First-principles data

TASK gives a Ga vacancy near the interface of SiO₂ on polar GaN (0.6 Å deep in GaN from interface 1, the Ga-polar (0001) face of GaN in contact with SiO₂, coordinated by 3 N and 1 O) (remark: one site in one model; a metastable level in HSE06; a nearby site is lower; a lower state of another sort isn't counted; includes a wider rearrangement of the stack; the carrier is trapped on other atoms nearby; the same calculation in HSE06 missed its lab check) a thermodynamic charge-state transition energy (0/-1) from the valence band top of GaN of 2.57 eV.